Simulation summary

DLPNO-CCSD(T)/CBS//B3LYP-D4 plus ωB97M-V/SMD solvation predicts that the oxidation by aqueous H2O2 of the Si–Si bond in silicon modeled as a SiH(SiH3)2–SiH3 cluster (multistep oxidation in 1 M etchant with 2 extra explicit solvent waters) (remark: this method missed its lab check) has an overall free-energy barrier ΔG‡ (25 °C, largest climb from the reactants or any earlier minimum) of 135.3 kJ/mol and a log10 of the Eyring rate constant per bond (s⁻¹) at 25 °C and 1 M etchant of -10.9.
PBE0-D3(BJ)/SMD//B3LYP-D4 gives the H3O⁺-assisted cleavage of the Si–N bond of Si(NHSiH3)F2-NHSiH3 (a Si3N4 model cluster) by H3PO4 in water (reactants plus 3 explicit H2O, preformed etchant complex conc. 1 M, associative mechanism) (remark: this method missed its lab check; ωB97M-V's Si-N barriers are far below those from measured etch rates) an overall free-energy barrier ΔG‡ (25 °C, largest climb from the reactants or any earlier minimum) of 50.3 kJ/mol and a log₁₀(k_TST/s⁻¹) per bond (25 °C, [preassociated etchant] = 1 M) of 4.0.